(010) CrPt5 surface in Cmmm, 11.7 Å thick layer
functional: HISS
remark: doubtful: it includes the strain energy of another functional's geometry
surface energy: 1.9 J/m²

ScSi2 in C2/c, Hf_Sc center, site fraction 1/16
functional: GGA-PBEsol
substitution energy: -0.3 eV

D024 TiPd3 in P63/mmc, Sr substituting for Ti (site 2 of 2), 1 in 12
functional: r2SCAN meta-GGA
density of states within about 0.4 eV of the Fermi level: 0.255 states/eV per atom

Nb3VRu4 in P4/mmm
functional: TM
density of states within about 0.4 eV of the Fermi level: 0.916 states/eV per atom

(100) NbPtPd4 surface in Cmmm, 7.8 Å thick layer
functional: rev-vdW-DF2
work function: 5.0 eV

ordered CuInTe0.25Se0.75S in P1
functional: HSE06 hybrid DFT
computed band gap: 0.6 eV

Cs2TaVCl12 in P2/m
functional: HSE06 hybrid DFT
computed band gap: 2.3 eV

InAl5P6 in C222, neutral Cu_i center, 24-atom host supercell, chemical potentials taken from the elemental phases
functional: GGA-PBEsol
formation energy: 1.5 eV